DFT results

When BH2Cl* → BH2* + Cl* on Ir(111) is calculated with harmonic transition-state theory on optB88-vdW//rev-vdW-DF2 (remark: the same calculation in rev-vdW-DF2 missed its lab check on barriers; the barrier may be far too high, as the path may not begin at the reactant's lowest pose; further bonds break past the saddle), the log10 of the forward rate constant in s⁻¹ (200 °C) is 2.3, the log10 of the forward rate constant in s⁻¹ (300 °C) is 4.3, the log10 of the forward rate constant in s⁻¹ (400 °C) is 5.7, the log10 of the backward rate constant in s⁻¹ (300 °C, per site at unit coverages) is 3.4 and the log10 of the reaction probability per collision from the gas (300 °C) is 0.0.
When gaseous GeCl2(NMe2)2 (name: dichlorobis(dimethylamino)germane) is calculated with ωB97M-V//ωB97X-D3(BJ), the Cl 3p share of the extra electron's orbital in the relaxed anion is 30 %, the Ge 4p share of the extra electron's orbital in the relaxed anion is 23 %, the Ge 4s share of the extra electron's orbital in the relaxed anion is 23 %, the N 2p share of the extra electron's orbital in the relaxed anion is 15 % and the root-mean-square radius of the extra electron's orbital in the relaxed anion is 2.2 Å.